crystal	case	theory	remark	result
SiH₃CH₃ adsorbate on Ni/Si-terminated NiSi(111) with a preadsorbed iPr-amd density of 1.3 nm⁻²	1.54 nm² cell, iPr-amd: N,N'-diisopropylacetamidinate	rev-vdW-DF2	an adsorbed state may be short-lived	Bader charge on the adsorbate (net) -0.04 e; adsorption-induced work function change 0.07 eV; maximum harmonic vibrational wavenumber of the adsorbate 3015 cm-1
SiClI adsorbed on CoSi₂(110) exposing both Co and Si atoms	-	rev-vdW-DF2	-	Bader charge on the adsorbate (net) 0.05 e; adsorption-induced work function change at a coverage of one adsorbate per 1.21 nm² -0.10 eV; maximum harmonic vibrational wavenumber of the adsorbate 539 cm-1
SiHBr/ScSi(010) (Sc/Si-terminated, axis convention c < a < b)	-	rev-vdW-DF2	some starts fell apart, so it may be short-lived	Bader charge on the adsorbate (net) -1.21 e; adsorption-induced work function change at a coverage of one adsorbate per 1.16 nm² 1.48 eV; maximum harmonic vibrational wavenumber of the adsorbate 1496 cm-1
Al(111) with adsorbed N₂O and no other surface species or termination layer	molecularly adsorbed at 0.91 per nm²	r2SCAN+rVV10	at best metastable, as a reacted form is lower in r2SCAN+rVV10; some Bader basins are ill defined	Bader charge on the adsorbate (net, positive for electron loss) -2.13 e
CO on GaN(101̄0) with NH₂ on all top Ga sites and H on all top N sites, one per site	molecularly adsorbed at 1.01 per nm²	r2SCAN+rVV10	at best metastable, as a reacted form is lower in r2SCAN+rVV10	Bader charge on the adsorbate (net, positive for electron loss) -0.03 e; VL shift upon adsorption 0.05 eV
SiH3SiH2SiH2 adsorbed on Si-terminated Mo3Si(110) precovered with 7.4 Br per nm²	1.35 nm² cell	rev-vdW-DF2	-	Bader charge on the adsorbate (net) 0.08 e; adsorption-induced work function change -0.17 eV; maximum harmonic vibrational wavenumber of the adsorbate 2173 cm-1
AlCl₃ on Al/Sc-terminated Al₃Sc(111) with preadsorbed Cp (3.0 nm⁻²)	2.03 nm² of surface per periodic cell	rev-vdW-DF2	the surface itself rearranges; may include a further rebuilding of the surface	Bader charge on the adsorbate (net) -0.86 e; adsorption-induced work function change 0.52 eV; maximum harmonic vibrational wavenumber of the adsorbate 464 cm-1
NH₂NH on Mo(110) with 5.3 preadsorbed I atoms per nm²	1.12 nm² of surface per periodic cell	rev-vdW-DF2	-	Bader charge on the adsorbate (net) -0.48 e; adsorption-induced work function change -0.16 eV; maximum harmonic vibrational wavenumber of the adsorbate 3284 cm-1
Al(CH3CH(CH2)CH3)(acac) adsorbed on Al-terminated NiAl(100)	acac: acetylacetonate	rev-vdW-DF2	-	Bader charge on the adsorbate (net) -2.39 e; adsorption-induced work function change at a coverage of one adsorbate per 1.49 nm² -0.27 eV; maximum harmonic vibrational wavenumber of the adsorbate 3030 cm-1
AlCpCl adsorbed on Al/Ru-terminated RuAl(110)	-	rev-vdW-DF2	an adsorbate's ring lies on the surface, and has nearly left its metal; some starts fell apart, so it may be short-lived	Bader charge on the adsorbate (net) 0.08 e; adsorption-induced work function change at a coverage of one adsorbate per 1.01 nm² 0.03 eV; maximum harmonic vibrational wavenumber of the adsorbate 3086 cm-1
AlH3(N(CH3)3) adsorbed on Al-terminated Al3Ti(110) precovered with 7.1 Br per nm²	1.4 nm² of surface per periodic cell	rev-vdW-DF2	the surface itself rearranges; an adsorbed state may be short-lived; the layer has a lower arrangement that the search missed; the search may have missed a lower arrangement of the layer; may include a further rebuilding of the surface	Bader charge on the adsorbate (net) 0.03 e; adsorption-induced work function change -1.11 eV; maximum harmonic vibrational wavenumber of the adsorbate 3058 cm-1
pyridine adsorbed on TiN(111), with a full layer of F in the places of the next N	molecularly adsorbed at 1.08 per nm²	r2SCAN+rVV10	an idealized termination	Bader charge on the adsorbate (net, positive for electron loss) 0.03 e; work function change upon adsorption -0.07 eV